1. RbCo2Se2 in I4/mmm, (101) slab, t_film = 11.0 Å: DFT (PBEsol) average DOS within approximately ±0.2 eV of the Fermi level 0.848 states/eV per atom, spin polarisation of the electronic states near the Fermi level 33.71 %, largest atomic spin magnetic moment 0.791 Bohr magnetons
2. MnFeSi in P-62m, (10-10) slab, t_film = 5.5 Å: DFT (PBEsol) average DOS within approximately ±0.2 eV of the Fermi level 0.863 states/eV per atom, spin polarisation of the electronic states near the Fermi level -32.31 %, largest atomic spin magnetic moment 3.189 Bohr magnetons
3. Y2PtTe in R-3m: DFT (PBEsol) average DOS within approximately ±0.2 eV of the Fermi level 0.574 states/eV per atom, Fermi-surface average of v_F 3.568 10⁵ m/s, G_Hill 30.98 GPa, Young's modulus (Voigt–Reuss–Hill average) 81.41 GPa, C11 112.2 GPa, C12 42.22 GPa
4. AgAl3 in P4/nmm, (110) slab, t_film = 10.2 Å: DFT-LDA average DOS within approximately ±0.2 eV of the Fermi level 0.483 states/eV per atom
5. NbCo3Al2 in P4/mmm, (101) slab, t_film = 10.6 Å: r2SCAN meta-GGA average DOS within approximately ±0.2 eV of the Fermi level 0.594 states/eV per atom
6. Ti3Se in Cmcm, (010) slab, t_film = 14.1 Å: DFT-LDA average DOS within approximately ±0.2 eV of the Fermi level 1.182 states/eV per atom
7. V3C2 in Cmcm: DFT (PBEsol) average DOS within approximately ±0.2 eV of the Fermi level 0.482 states/eV per atom, G_Hill 179.3 GPa, Young's modulus (Voigt–Reuss–Hill average) 447.4 GPa, ν (Hill average) 0.247, aggregate compressional wave velocity V_P 9.304 km s⁻¹, polycrystalline transverse sound velocity 5.390 km s⁻¹
8. NbIrIn in P-62m: DFT (PBEsol) average DOS within approximately ±0.2 eV of the Fermi level 0.433 states/eV per atom, G_Hill 92.00 GPa, Young's modulus (Voigt–Reuss–Hill average) 240.7 GPa, C11 354.2 GPa, C12 181.8 GPa, C13 123.7 GPa